Task: estimate the MACE-MPA-0 (machine-learned potential) result for trigonal In5AlAs2Sb4 (P3m1) (-1% (0001) biaxial strain) (remark: without LO-TO splitting).
Answer: maximum zone-center phonon frequency (no LO-TO splitting) 304 cm⁻¹

Task: estimate the PET-OMat-S (machine-learned potential) result for Hf3Sb (Pm-3m) (remark: without LO-TO splitting).
Answer: maximum zone-center phonon frequency (no LO-TO splitting) 147 cm⁻¹

Task: estimate the PET-MAD-S 1.6+D3(BJ) (machine-learned potential) result for trigonal HfRuI6 (P-31m) (-1.5% (0001) biaxial strain) (remark: without LO-TO splitting).
Answer: maximum zone-center phonon frequency (no LO-TO splitting) 199 cm⁻¹

Q: What does r2SCAN give for orthorhombic NbRuIrCo (Pmmm) (-0.8% (001) biaxial strain) (remark: without LO-TO splitting)?
A: The maximum zone-center phonon frequency (no LO-TO splitting) is 213 cm⁻¹.

Task: estimate the r2SCAN result for trigonal ordered In0.25Ga0.75As0.75Sb0.25 (P3m1) (remark: without LO-TO splitting).
Answer: maximum zone-center phonon frequency (no LO-TO splitting) 256 cm⁻¹

Task: estimate the r2SCAN result for orthorhombic MgZr3N (Pmmm) (-2.4% (100) biaxial strain) (remark: without LO-TO splitting).
Answer: maximum zone-center phonon frequency (no LO-TO splitting) 625 cm⁻¹

Task: estimate the PET-MAD-S 1.6+D3(BJ) (machine-learned potential) result for monoclinic Mg6S5 (C2/m) (remark: without LO-TO splitting).
Answer: maximum zone-center phonon frequency (no LO-TO splitting) 360 cm⁻¹

Task: estimate the HSE06 result for monoclinic Ti4CO (P2/m) (at the lattice parameters of Zr4CO) (remark: without LO-TO splitting).
Answer: maximum zone-center phonon frequency (no LO-TO splitting) 587 cm⁻¹

Q: What does PBEsol give for monoclinic Pt2SiGe2 (Cm) (remark: without LO-TO splitting)?
A: The maximum zone-center phonon frequency (no LO-TO splitting) is 395 cm⁻¹.

Task: estimate the MACE-MPA-0 (machine-learned potential) result for trigonal WV5N3 (P3m1) (remark: without LO-TO splitting).
Answer: maximum zone-center phonon frequency (no LO-TO splitting) 514 cm⁻¹

Task: estimate the PET-OMAD-S (machine-learned potential) result for tetragonal HfTiZnIn (P4mm) (remark: without LO-TO splitting).
Answer: maximum zone-center phonon frequency (no LO-TO splitting) 232 cm⁻¹

Q: What does PBEsol give for cubic HfIrCu4 (F-43m) (remark: without LO-TO splitting)?
A: The maximum zone-center phonon frequency (no LO-TO splitting) is 373 cm⁻¹.